Calculations on a surface Zn atom (bonded to 3 O, and to N of the adsorbate; 1.5 Å below the adsorbate-free surface's top heavy atom) beside intact adsorbed trisilylamine on clean amorphous InGaZnO<sub>4</sub> surface (adsorbed at a surface density of 0.86 × 10¹⁴ per cm²) with r²SCAN ΔSCF on r²SCAN+rVV10 geometries (remark: its lab check passed, but had no case like this; one small patch, and a learned potential made the glass; its calibration, in a metal, may not carry over; at best metastable, as a reacted form is lower) yield an E<sub>B</sub>(Zn 2p3/2) (adsorbate-free surface E<sub>vac</sub> = 0, calibrated to one experimental line) of 1027.44 eV.
Calculations on a surface Zn atom (bonded to 3 O, and to Cl of the adsorbate; 1.4 Å below the adsorbate-free surface's top heavy atom) beside intact adsorbed MoO2Cl2 on hydroxylated w-ZnO(0001) with a bridging OH coverage of 5.6 nm⁻² (adsorbed at a surface density of 0.92 × 10¹⁴ per cm²) with PBEsol ΔSCF on r²SCAN+rVV10 geometries (remark: its lab check passed, but had no case like this; the slab has an unscreened polarization field; partly dissociated, with a bond stretched by over 18%; the slab's own field lowers the top's lines by roughly 0.2 eV against the substrate's; its calibration, in a metal, may not carry over; a bond of the surface opens) yield an E<sub>B</sub>(Zn 2p3/2) (adsorbate-free surface E<sub>vac</sub> = 0, calibrated to one experimental line) of 1024.71 eV.